{"compound": "ThOsB4", "space_group": "Cmmm", "system": "no spin", "method": "r²SCAN+rVV10", "average volume per atom [Å^3/atom]": 11}
{"compound": "Tm10S19", "space_group": "P42/n", "method": "r²SCAN+rVV10", "remark": "4f moments left out", "net magnetic moment μ [μB per atom]": 0.0}
{"compound": "Li2(BF4)F", "space_group": "I41/amd", "method": "r2SCAN", "formation energy [eV/atom]": -3.1}
{"compound": "Zr3Ni3C", "space_group": "Fd-3m", "method": "r2SCAN", "average volume per atom [Å^3/atom]": 15}
{"compound": "Ba2ThO4", "space_group": "Pbca", "method": "r2SCAN", "density ρ [g/cm³]": 6.77, "energy relative to the most stable decomposition products [meV atom⁻¹]": 27, "atomization energy per atom [eV/atom]": 6.43}
{"compound": "LaIn4", "space_group": "Imma", "method": "r2SCAN", "calculated energy band gap [eV]": 0.0}
{"compound": "Na6MnTe4(10-10)", "space_group": "P63mc", "method": "r²SCAN+rVV10", "ionisation energy [eV]": 3.8}
{"compound": "HfPt2Zn", "space_group": "Pmmn", "method": "r2SCAN", "average volume per atom [Å^3/atom]": 16}
{"compound": "Fe2GaO6", "space_group": "P321", "method": "r2SCAN", "density ρ [g/cm³]": 5.53, "energy relative to the most stable decomposition products [meV atom⁻¹]": 148, "atomization energy per atom [eV/atom]": 4.63, "density of states at the Fermi level [per eV per atom]": 0.08}
{"compound": "MgTiNi(001)", "space_group": "P4/nmm", "system": "no spin", "method": "r2SCAN", "surface formation energy [J/m²]": 0.8}
{"compound": "Gd2Te3", "space_group": "P-4m2", "method": "r2SCAN", "average volume per atom [Å^3/atom]": 32}
{"compound": "ZnNiTe3O8", "space_group": "C2", "method": "r²SCAN+rVV10", "largest local moment [μ_B]": 1.64, "saturation magnetization [T]": 0.00, "E(lowest non-FM order) − E(FM) [meV per magnetic atom]": -10}
{"compound": "LaTi7Ta8C16", "space_group": "P-1", "method": "PBEsol", "net magnetic moment μ [μB per atom]": 0.0}
{"compound": "TiPtZn2", "space_group": "Fm-3m", "method": "LDA", "bulk modulus B [GPa]": 185}
{"compound": "NaBa2IO6", "space_group": "Fm-3m", "method": "G0W0@r²SCAN", "calculated Eg^G₀W₀ [eV]": 5.26}
{"compound": "CsCuZrSe3", "space_group": "Cmcm", "method": "r2SCAN", "bulk modulus B [GPa]": 36}
{"compound": "Cu32Cd15CoO64", "space_group": "P1", "method": "r²SCAN+U", "formation energy [eV/atom]": -0.8}
{"compound": "Zn7BeIn8Al8O32", "space_group": "Fmm2", "system": "(101) surface", "method": "r2SCAN", "surface formation energy [J/m²]": 1.1}
{"compound": "AgTe5", "space_group": "Cmcm", "method": "r²SCAN+rVV10", "bulk modulus B [GPa]": 52}
{"compound": "CuAs2", "space_group": "P21/c", "method": "r2SCAN", "net magnetic moment μ [μB per atom]": 0.0}
{"compound": "La3TaReO10", "space_group": "Cm", "method": "r2SCAN", "largest local moment [μ_B]": 0.38, "saturation magnetization [T]": 0.00, "E(lowest non-FM order) − E(FM) [meV per magnetic atom]": -1}
{"compound": "Ta4GaB(101)", "space_group": "P4/nbm", "method": "r2SCAN", "surface formation energy [J/m²]": 2.9}
{"compound": "CoOs", "space_group": "Pmma", "method": "r2SCAN", "largest local moment [μ_B]": 1.40, "saturation magnetization [T]": 0.00, "magnitude of the spin polarisation of the Fermi-level density of states [%]": 0.00, "E(lowest non-FM order) − E(FM) [meV per magnetic atom]": -7}
{"compound": "β-MoSi2", "space_group": "P6222", "system": "(11-21) surface", "method": "r2SCAN", "work function Φ [eV]": 4.5, "measured": "MoSi2 (I4/mmm): work function 4.5 eV"}